Simulation summary

Task: estimate the MACE-MPA-0+D3(BJ) (machine-learned potential) result for Hg₆ZnS₂Se₅ [R3m] (remark: without LO-TO splitting).
Answer: highest zone-center phonon frequency 252 cm-1

Q: What does rVV10 give for In2GaF5 [I4mm] (+2% uniaxial strain along [110])?
A: The volume is 20 Å³/atom.

Task: estimate the SevenNet-0 (machine-learned potential) result for CaAgSi₃ [I4mm] (remark: doubtful: it relaxed to a cell whose proportions differ from the given one's by over 8%).
Answer: formation energy -0.1 eV/atom

Q: What does rev-vdW-DF2 give for γ-indium monoselenide [R3m] (-1% biaxial strain in the (0001) plane)?
A: The volume is 30 Å³/atom.